{"compound": "orthorhombic AgAuC₂N₂S₂", "space_group": "Pmn2₁, orthorhombic", "method": "PBEsol", "remark": "doubtful: the cell and its end members may not have kept one structure", "energy relative to the composition-weighted average of AgCNS and AuCNS in their Pnnm forms [meV atom⁻¹]": 11.17}
{"compound": "rhombohedral Mo₂N", "space_group": "R-3m, rhombohedral", "system": "pressure: 8 GPa", "method": "PET-OMat-S (machine-learned potential)", "remark": "without LO-TO splitting", "ω_max(Γ) [cm^-1]": 579}
{"compound": "tetragonal AgCaCu", "space_group": "P4/nmm, tetragonal", "method": "r2SCAN", "300 K lattice-scattering resistivity in the basal plane [μΩ-cm]": 7.388, "c-axis ρe-ph at 300 K [μΩ-cm]": 24.11, "electron-phonon coupling constant λ": 0.155, "mean free path of electrons at 300 K [nm]": 20.84}
{"compound": "SrZnSb", "space_group": "C2/m", "method": "HSE06", "min. optical phonon freq. at Γ (imag. as negative) [cm^-1]": 74.47}
{"compound": "orthorhombic NiTa₂", "space_group": "Fmmm, orthorhombic", "method": "r2SCAN+rVV10", "N(E) within ~0.2 eV of EF [states/eV per atom]": 0.843, "average band velocity magnitude at EF [10⁵ m/s]": 4.210}
{"compound": "cubic AlO₆Pb₂Ta", "space_group": "Fm-3m, cubic", "system": "pressure: 4.5 GPa", "method": "HSE06", "remark": "without LO-TO splitting", "ω_max(Γ) [cm^-1]": 874}
{"compound": "cubic InRh₂Zn", "space_group": "Fm-3m, cubic", "method": "r2SCAN", "density [g/cm³]": 10.76, "mean NN distance [angstrom]": 2.685, "cell length a [angstrom]": 6.201, "mean distance d_avg of the 8 nearest atoms from the Zn site [angstrom]": 2.685}
{"compound": "rhombohedral GaIn₃N₅Y", "space_group": "R3m, rhombohedral", "system": "in the unit cell of ScIn₃GaN₅", "method": "PET-OMAD-S (machine-learned potential)", "min. optical phonon freq. at Γ (imag. as negative) [cm^-1]": 34.68}
{"compound": "orthorhombic CdHg₃STe₃", "space_group": "Amm2, orthorhombic", "system": "(001) biaxial strain, ε = -0.8%", "method": "PET-OMAD-S (machine-learned potential)", "energy relative to the unstrained structure [meV atom⁻¹]": 0.412, "mean in-plane normal stress in the tension-positive convention [GPa]": -0.263}
{"compound": "Pd2Cd3", "space_group": "P-3m1", "method": "PET-OMat-S (machine-learned potential)", "min. optical phonon freq. at Γ (imag. as negative) [cm^-1]": 77.99}
{"compound": "rhombohedral ClIMg₄N₂", "space_group": "R-3m, rhombohedral", "method": "r2SCAN", "density [g/cm³]": 3.811, "mean NN distance [angstrom]": 2.374, "cell length a [angstrom]": 3.405, "cell length c [angstrom]": 37.43, "mean distance d_avg of the 3 nearest atoms from the Mg site [angstrom]": 2.198}
{"compound": "Ga3Al2AsSb4", "space_group": "Imm2", "method": "HSE06", "longest As–neighbour distance in the first coordination sphere [angstrom]": 2.539}
{"compound": "tetragonal AsCa₄CsP₂", "space_group": "P4/mmm, tetragonal", "method": "PBEsol", "reciprocal of the direction-averaged inverse hole effective mass [m_e]": 0.483, "elastic constant C11 [GPa]": 56.29, "elastic constant C12 [GPa]": 13.41, "elastic constant C13 [GPa]": 4.39, "elastic constant C33 [GPa]": 23.78}
{"compound": "trigonal Hg₃MgS₄", "space_group": "P3m1, trigonal", "method": "HSE06", "min. optical phonon freq. at Γ (imag. as negative) [cm^-1]": 24.47}
{"compound": "trigonal Pb₂Si₃Sn₃", "space_group": "P3m1, trigonal", "method": "PBEsol", "min. optical phonon freq. at Γ (imag. as negative) [cm^-1]": 28.50}
{"compound": "orthorhombic AgCu₂", "space_group": "Cmcm, orthorhombic", "system": "in the unit cell of Cu₂In", "method": "HSE06", "N(E) within ~0.2 eV of EF [states/eV per atom]": 0.237}
{"compound": "rhombohedral CsKNb₂O₆", "space_group": "R3m, rhombohedral", "method": "r2SCAN", "remark": "doubtful", "reciprocal of the direction-averaged inverse hole effective mass [m_e]": 1.968}
{"compound": "trigonal GaInPSb", "space_group": "P3m1, trigonal", "system": "(0001) biaxial strain, ε = -3%", "method": "LAK", "theoretical band gap [eV]": 0.00}
{"compound": "cubic CuTiV₂", "space_group": "F-43m, cubic", "method": "SevenNet-0 (machine-learned potential)", "bulk modulus K [GPa]": 145}
{"compound": "rhombohedral HS₂Ta", "space_group": "R3m, rhombohedral", "method": "SCAN+rVV10", "theoretical band gap [eV]": 2.24}
{"compound": "tetragonal Mg₆NiPd₄Pt", "space_group": "I4/mmm, tetragonal", "system": "ε_[001] = +1.6%, uniaxial", "method": "AM05", "N(E) within ~0.4 eV of EF [states/eV per atom]": 0.305}
{"compound": "rhombohedral S₃Sc₂", "space_group": "R-3, rhombohedral", "system": "pressure: 1.5 GPa", "method": "HSE06", "theoretical lowest direct band-gap energy E_dir [eV]": 2.790, "measured": "S3Sc2 (Fddd) at ambient pressure: band gap = 2.8 eV"}
{"compound": "orthorhombic Hf₃In₂Ti₃", "space_group": "C222, orthorhombic", "method": "PET-OMAD-S (machine-learned potential)", "E_form [eV/atom]": -0.15}
{"compound": "orthorhombic Al₃Hf₂Pt", "space_group": "Cmmm, orthorhombic", "system": "in the unit cell of Ti₂PtAl₃", "method": "HSE06", "theoretical band gap [eV]": 0.00}
{"compound": "Pt7Ni", "space_group": "Fm-3m", "method": "r2SCAN+SOC", "highest spin moment of any atom [μB]": 1.051, "maximum on-site orbital magnetic moment (absolute value) [μB]": 0.063}
{"compound": "orthorhombic CrCu₅", "space_group": "Cmmm, orthorhombic", "method": "LDA", "remark": "not the ground state; doubtful: it includes the strain energy of another functional's geometry", "E_form [eV/atom]": 0.26}
{"compound": "CdSiF6", "space_group": "R-3", "method": "LDA", "reciprocal of the direction-averaged inverse hole effective mass [m_e]": 2.609}
{"compound": "ZnLa2", "space_group": "P4/mmm", "method": "AM05", "N(E) within ~0.2 eV of EF [states/eV per atom]": 1.181}
{"compound": "monoclinic Mo₆TiV₄Zr", "space_group": "C2/m, monoclinic", "method": "r2SCAN", "min. optical phonon freq. at Γ (imag. as negative) [cm^-1]": 128.7}
{"compound": "tetragonal Ag₂BeSe₄Sn", "space_group": "I-4, tetragonal", "method": "CAM-B3LYP", "cell volume per atom [Å^3/atom]": 24.9}
{"compound": "orthorhombic FePt₅", "space_group": "Cmmm, orthorhombic", "method": "SOGGA11", "theoretical band gap [eV]": 0.00}
{"compound": "NiAs-type SeTi", "system": "(11-20) biaxial strain, ε = -1%", "method": "PBEsol", "theoretical band gap [eV]": 0.00}